Compound, System, Method, Remark, Result
bare Ru(0001), "reaction Ru(acac)3 → Ru(acac)2* + acac* (Ru(acac)3 = tris(acetylacetonato)ruthenium), 1.57 nm² cell", r²SCAN+rVV10, -, TS imaginary frequency (lower bound) 81 cm⁻¹
amorphous HfO2 surface bearing 6.7 OH groups per nm², "reaction HfCl4 → HfCl3* + Cl* at a full inhibitor layer of butanoic acid (bound by nPrCOOH + OH* → C4H7O2* + H2O; 5.0 per nm²), cell footprint 1.19 nm², gas pressure set to 10 Pa", transition-state theory on HSE06-D3(BJ)//r²SCAN+rVV10, "not checked against measurements; from a constrained structure, not a true saddle; in the adsorbed product the ligand only bridges to the surface; one patch of a glass that a learned potential made; other bonds change too; the inhibitors move aside, over an unknown barrier; the product can fall back, so it assumes a further step that takes 1 s; the top may be a constrained point on the way into the layer; the top of the way in, as none of the reaction's own was located; with estimated vibrations", "log10 of the site-normalised net rate (s⁻¹) at 150 °C, parallel reactions not considered -9.6; log10 of the site-normalised net rate (s⁻¹) at 250 °C, parallel reactions not considered -8.0; log10 of the site-normalised net rate (s⁻¹) at 350 °C, parallel reactions not considered -7.6"
bare Cu(100) slab, "tricarbonyl(trimethylenemethane)ruthenium adsorbed on a full inhibitor layer of aniline (bound by aniline → C6H6N* + ½ H2; 3.9 per nm²), less one molecule per cell,, surface cell area 1.01 nm²", r²SCAN+rVV10, -, "shortest H–C distance between the molecule and an inhibitor (H in the molecule, C in the inhibitor) 2.58 Å; height of the precursor Ru atom above the topmost heavy atom of the undisturbed layer 0.9 Å; net molecular charge in the adsorbed state (Bader partitioning) -0.03 e"
"O-precovered W(110) (θ = 0.5 ML, threefold hollows, 2×1 structure)", "HfCl4 adsorbed on a full inhibitor layer of butanethiol (bound by BuSH → C4H9S* + ½ H2; 5.3 per nm²), less one molecule per cell,, surface cell area 1.70 nm²", rev-vdW-DF2//r²SCAN+rVV10, "not checked against measurements; the adsorbed precursor has a lower state, perhaps behind a barrier; the reference layer relaxed to a lower form", E_ads of the molecule (negative = bound) -0.44 eV
pristine (100) surface of TiN, "H2 adsorbed on a full inhibitor layer of 1,3-dimethylimidazol-2-ylidene (bound by IMe → C5H7N2* + ½ H2; 3.4 per nm²), surface cell area 1.78 nm²", transition-state theory on r²SCAN+rVV10, this method missed its lab check on layers' densities and losses, log10(k_des/s⁻¹) for molecular desorption at 350 °C 13.0; log10(k_des/s⁻¹) for molecular desorption at 450 °C 13.0
amorphous SiO2 surface bearing 4.1 OH groups per nm², "reaction O-H* + Mn(EtCp)2 → O-Mn(EtCp)* + EtCpH (Mn(EtCp)2 = bis(ethylcyclopentadienyl)manganese), surface cell area 1.45 nm²", rev-vdW-DF2//r²SCAN+rVV10, not checked against measurements; one patch of a glass that a learned potential made; the gas's spin state is unsure; the slab has a lower form, "ΔE_r for forming the adsorbed products from the non-interacting reactants -1.58 eV; net reaction energy with reactants and products at infinite separation -0.36 eV; ΔE_rxn (separated reactants → separated products, surface annealed) -0.62 eV"
"amorphous TiO2 with 4.1 OH per nm², carrying the product of O-H* + Ru(chd)(CO)3 → O-Ru(CO)3(chd·H)*", "reaction Ru(CO)3(chd·H)* + H2 → Ru(CO)2(chd·H)(H2)* + CO, cell footprint 1.46 nm², gas pressure set to 10 Pa", transition-state theory on HSE06-D3(BJ)//r²SCAN+rVV10, not checked against measurements; a lower path may exist; one patch of a glass that a learned potential made; the ligand could probably leave far faster unaided; with estimated vibrations, "common logarithm of the forward reaction rate coefficient (per second, from the adsorbed state) at 250 °C -1.1"